The (100) surface of Co2PdSi2 [P4/mbm] (13.2 Å film) was studied in LDA (remark: doubtful: it includes the strain energy of another functional's geometry), where its surface formation energy equals 2.63 J m-2.
PtAu8 [I4/mmm] was studied in r2SCAN, where its heat of formation equals 0.00 eV atom⁻¹.
A neutral Cu-on-Si antisite in BaCuSi [P213] (24-atom cell) was studied in HSE06, where its D(E) averaged from about 0.4 eV below to about 0.4 eV above EF equals 0.390 states/eV per atom.
The (110) surface of TaMnRuGa [F-43m] (4.3 Å film) was studied in PBEsol+SOC, where its surface formation energy equals 2.31 J m-2.